NbGe [No. 198], (001) slab, 12.7 Å thick film / OFR2 (remark: doubtful: it includes the strain energy of another functional's geometry) / E_surf 1.80 J/m2
Nb2MoGa2 [P4/mbm], (100) surface, 10.1 Å film / DFT-r2SCAN / E_surf 2.58 J/m2
Zn2Al3GaSe8 [No. 166] / DFT-r2SCAN / mh* (harmonic average over directions) 0.523 mₑ / GH 37.31 GPa / E_VRH 96.12 GPa / highest Gamma-point phonon wavenumber of the calculated cell 371.7 cm⁻¹ / enthalpy of mixing ΔH_mix from the Fd-3m end members ZnGa2Se4 and ZnAl2Se4 0.662 meV/atom / Poisson's ratio (Hill) 0.288
Mg2GeSiO6 [No. 14], (010) slab, 10.1 Å thick film / MS0 / EA 3.15 eV
MgTe [No. 216], substitutional P impurity at the Mg site, substituted fraction x = 1/16 / DFT-PBEsol (remark: doubtful) / calculated largest eigenvalue gap in the neighborhood of the Fermi level 0.585 eV; vs lab value: undoped MgTe (zincblende, F-43m): band gap 3.4 eV (direct, low temperature)
YCo2Zn [R3m], (11-20) surface, 4.0 Å film / DFT-HSE06 / density of electronic states g(E) within roughly 0.2 eV on either side of the Fermi level 0.247 states/eV per atom / electron spin polarization in an energy window around EF 45.61 % / maximum atom-resolved spin moment 1.959 μ_B
HfTi2MoN4 [P-3m1], (11-20) surface, 5.9 Å film / optB88-vdW (remark: doubtful: the cells may differ in a second way, such as a distortion that only some of them made, so their differences needn't come from the stated change) / density of electronic states g(E) within roughly 0.2 eV on either side of the Fermi level 0.407 states/eV per atom
Au5Cu [No. 189], (10-10) slab, 12.7 Å thick film / HSEsol (remark: doubtful) / WF 4.96 eV
Sb6SeTe8 [No. 12], sheet, 1-layer / HISS / calculated minimum direct band gap 1.279 eV / mh* (harmonic average over directions) 0.229 mₑ
PtAg3HgCu3 [No. 47] / DFT-PBEsol / density of electronic states g(E) within roughly 0.4 eV on either side of the Fermi level 0.271 states/eV per atom / GH 44.84 GPa / E_VRH 121.9 GPa / highest Gamma-point phonon wavenumber of the calculated cell 197.4 cm⁻¹ / Poisson's ratio (Hill) 0.359 / polycrystalline P-wave velocity 4.017 km/s
W3RhB3 [No. 63], neutral B vacancy defect (next to 1 B), 42-atom simulation cell, with respect to the elemental phases / PET-OMAD-S (machine-learned potential) / ΔEf 1.17 eV
Ti6Ru5Ir [No. 71], (001) slab, 6.5 Å thick film / optB88-vdW / density of electronic states g(E) within roughly 0.2 eV on either side of the Fermi level 0.824 states/eV per atom
WIr5Al4 [No. 123], (110) slab, 8.2 Å thick film / DFT-PBEsol (remark: doubtful) / density of electronic states g(E) within roughly 0.2 eV on either side of the Fermi level 0.580 states/eV per atom
ScPd2Ni [No. 123], neutral Pd-on-Ni antisite, 32-atom host supercell / DFT-r2SCAN / density of electronic states g(E) within roughly 0.4 eV on either side of the Fermi level 0.625 states/eV per atom / electron spin polarization in an energy window around EF -47.13 % / maximum atom-resolved spin moment 0.506 μ_B
MgRh2Si [P4/mmm], Hg substituting for Mg, 1 in 8 / WC / density of electronic states g(E) within roughly 0.4 eV on either side of the Fermi level 0.309 states/eV per atom
Ca2IrZn6 [P-3m1] / vdW-DF-C09 (remark: doubtful: it includes the strain energy of another functional's geometry) / ΔHf -0.28 eV per atom
Ta2W [No. 139], (001) slab, 14.6 Å thick film / EAM (force field) / E_surf 2.45 J/m2
MnRh5Se8 [No. 119], substitutional Mo impurity at the Rh site (4-fold site), substituted fraction x = 1/10 / DFT-HSE06 (remark: doubtful) / cell spin magnetic moment 6.853 μ_B / maximum atom-resolved spin moment 4.238 μ_B
Sr2TcO4 [No. 139], (001) slab, 12.8 Å thick film / r²SCAN+rVV10 (remark: doubtful: it includes the strain energy of another functional's geometry) / E_surf 0.98 J/m2
Y2ZrZn3 [No. 164], (10-10) slab, 12.6 Å thick film / AM05 / density of electronic states g(E) within roughly 0.2 eV on either side of the Fermi level 1.031 states/eV per atom
tetragonal rutile VO2, substitutional F impurity at the O site, substituted fraction x = 1/16 / DFT-r2SCAN (remark: doubtful) / substitutional energy -1.51 eV
Ti3SiO [No. 63], substitutional Ge impurity at the Si site, substituted fraction x = 1/6 / DFT-r2SCAN / substitutional energy 0.28 eV
orthorhombic PtSi, substitutional Cu impurity at the Pt site, 12.5% Cu-doped / BEEF-vdW / density of electronic states g(E) within roughly 0.4 eV on either side of the Fermi level 0.276 states/eV per atom
ZrRuCoGa [No. 216], (110) slab, 6.5 Å thick film / DFT-r2SCAN / WF 4.19 eV